Calculations on a surface Ru atom (bonded to 9 Ru, and to Ga of the adsorbate; level with the adsorbate-free surface's top heavy atom; one of 3 alike) beside reacted GaMe3 (split into CH3Ga (on Ru) and 2 × CH3 (on Ru)) on clean Ru(0001) (surface coverage 0.99 nm⁻²) with r²SCAN+rVV10 (remark: other products may be lower) yield a shortest Ru-Ru bond distance of 2.58 angstrom, a longest Ru-Ru bond distance of 2.75 angstrom and a Ru–Ga bond length to the adsorbate of 2.52 angstrom.